siloxane-bridged (0001) face of α-quartz SiO2, starting bare, with an added HF loading of 4.9 per nm², recoil ejection of SiF2 from the surface, outward momentum normal to the surface imparted to the entire SiF2 moiety, attached via 2 Si–O bonds with its Si lying 1.34 Å beneath the topmost atom, 1.44 nm² simulation cell, 0 K
functional: r2SCAN molecular dynamics
remark: not checked against measurements
outward kinetic energy left to the SiF2O once it has escaped (estimated after a recoil of 18.75 eV): 0.84 eV